Computed values

[HSE12s] Nb3B4 (Immm): mean density of states in a window of roughly ±0.2 eV centred on E_F = 0.240 states/eV per atom
[PBEsol0] Ag2PbSnS2Se2 (C2): theoretical bandgap energy = 1.87 eV
[PET-OMat-S (machine-learned potential)] ordered PbSe0.8Te0.2 (R3m): lowest zone-centre optic mode frequency (negative when imaginary) = 22.71 cm^-1
[r2SCAN+D3(BJ)] Br1 O1 P1 (P4/nmm): average electron effective mass = 0.20 mₑ
[r²SCAN] Ge2 Nb1 Ti1 (P2/m): electron-phonon coupling constant λ = 0.633, 300 K electron mean free path = 4.253 nm
[LDA] ordered HgS0.5Se0.5 (P-4m2), constrained to the Cd2SSe lattice: lowest zone-centre optic mode frequency (negative when imaginary) = 11.23 cm^-1
[rVV10] C2 N1 V3 (Immm), +1.5% (001) biaxial strain: mean density of states in a window of roughly ±0.2 eV centred on E_F = 0.664 states/eV per atom
[GGA-PBEsol] A15 Nb3Rh: formation energy = -0.28 eV atom⁻¹
[LAK] B4 Ga1 P4 Sb1 (I-4) (remark: doubtful: it includes the strain energy of another functional's geometry): formation energy = -0.22 eV atom⁻¹
[optB86b-vdW] LaCu2In3 (P6/mmm): formation energy = -0.25 eV atom⁻¹
[r²SCAN] Nb1 Pt1 (Pmma): mean density of states in a window of roughly ±0.2 eV centred on E_F = 0.823 states/eV per atom, ⟨v_F⟩ = 4.228 10⁵ m/s
[BEEF-vdW] Ga1 Ge2 Ni1 Sr1 (I4mm), constrained to the SrNiSnGe2 lattice: mean density of states in a window of roughly ±0.2 eV centred on E_F = 0.391 states/eV per atom
[HSE06] Nb6C3N (R3): theoretical bandgap energy = 0.00 eV
[HSE06] Ba1 Cd2 Sr1 Zn2 (P-3m1): bulk elastic modulus = 29 GPa
[r²SCAN] SrCu2O3 (Pmmn): volume = 13.2 Å^3/atom
[PBEsol+U] As1 Ce1 Ni1 (P63/mmc): net magnetic moment μ = 0.26 μB per atom
[PET-OMAD-S (machine-learned potential)] C2 Ga1 V3 (P63/mmc): C44 = 144.7 GPa, ν_VRH = 0.240, isotropic aggregate V_P = 7.426 km s⁻¹, aggregate shear-wave velocity V_S = 4.345 km s⁻¹, θ_D from elastic constants = 652.0 K
[GGA-PBEsol] Al1 As1 Cd1 Te1 (R3m): bulk elastic modulus = 53 GPa
[HSE06] Cu2 Se3 Sn1 Te1 Zn1 (Cm), +2.4% (001) biaxial strain (remark: doubtful): theoretical bandgap energy = 0.53 eV
[HSE06] MgMn3STe3 (C2) (remark: doubtful: it includes the strain energy of another functional's geometry): formation energy = -0.82 eV atom⁻¹
[HSE12s] Pd1 Ta2 (I4/mmm): theoretical bandgap energy = 0.00 eV
[mBEEF] Mg1 Sn5 (P-6m2): formation energy = 0.07 eV atom⁻¹
[GGA-PBEsol] barium metagermanate (R-3), +0.5% (11-20) biaxial strain (remark: without LO-TO splitting): top zone-centre optical mode = 665 cm^-1
[GFN1-xTB (tight binding)] cadmium gallium oxide (P-42m), +2.4% (001) biaxial strain, out-of-plane dimension fixed: strain-induced change in total energy = 6.740 meV atom⁻¹, average in-plane stress (tensile positive) = 2.887 GPa
[r²SCAN] Ba2 Ge1 Mg2 Si1 (Pmc21) (remark: doubtful: the gap is so narrow that the bands may be inverted): reciprocal of the direction-averaged inverse hole effective mass = 0.235 mₑ
[r2SCAN+D3(BJ)-ATM] Mo2 S1 Se2 Te1 (R3m), +1.2% (0001) biaxial strain: theoretical bandgap energy = 0.29 eV
[r²SCAN] La2 Se4 Sn1 (C2/m) (remark: without LO-TO splitting): top zone-centre optical mode = 171 cm^-1
[LDA] Li2MgIn (Fm-3m): volume = 17.2 Å^3/atom
[PET-OMat-S (machine-learned potential)] ordered Mg0.5Hg0.5Se (P4/mmm): volume = 23.0 Å^3/atom
[GGA-PBEsol] mercury(II) metavanadate (C2/m): bulk elastic modulus = 30 GPa
[Hartree-Fock] ordered Ga2Se2.5S0.5 (Cm): G_H = 17.07 GPa, VRH Young's modulus = 40.07 GPa, maximum phonon frequency at Γ (simulation cell) = 376.1 cm^-1, excess enthalpy over a mechanical mixture of Cm Ga2S3 and Cm Ga2Se3 = 5.070 meV atom⁻¹, ν_VRH = 0.174, isotropic aggregate V_P = 3.338 km s⁻¹
[HSE06] Sr2CN2F2 (P-3m1), +0.5% uniaxial strain along [1-100]: theoretical bandgap energy = 4.96 eV